{"formula": "wurtzite GaN", "sg": "P6_3mc", "case": "substitutional calcium on the gallium site, charge 0, spin 1/2, about Cs symmetry, nucleus: Ga with 4 N at 1.94 to 1.96 Å, 3.4 Å from the atom with the most spin, mean of 2 alike", "xc": "DD-PBE0 on HSE06 geometries", "remark": "the sign means little, as η is near 1", "⁶⁹Ga quadrupole coupling constant [MHz]": -5.18}
{"formula": "β-Ga2O3", "sg": "C2/m", "case": "substitutional lithium on the gallium site, charge +1, spin 3/2, on the Ga site with 4 O at a mean 1.84 Å, about Cs symmetry, nucleus: Ga with 6 O at 1.93 to 2.06 Å, 2.03 Å from the atom with the most spin, mean of 2 alike", "xc": "DD-PBE0 on HSE06 geometries", "remark": "the ground state is unsure", "⁶⁹Ga quadrupole coupling constant [MHz]": 13.6, "integrated spin magnetization in the atom's Voronoi volume [electrons]": -0.007}
{"formula": "wurtzite AlN", "sg": "P63mc", "case": "Ga on Al's site next to Y on Al's site, charge +1, spin 1/2, about C1 symmetry, nucleus: Ga with 4 N at 1.90 to 1.97 Å, part of the defect, 1.97 Å from the atom with the most spin", "xc": "r²SCAN on HSE06 geometries", "⁶⁹Ga quadrupole coupling constant [MHz]": 23.7, "integrated spin magnetization in the atom's Voronoi volume [electrons]": -0.006}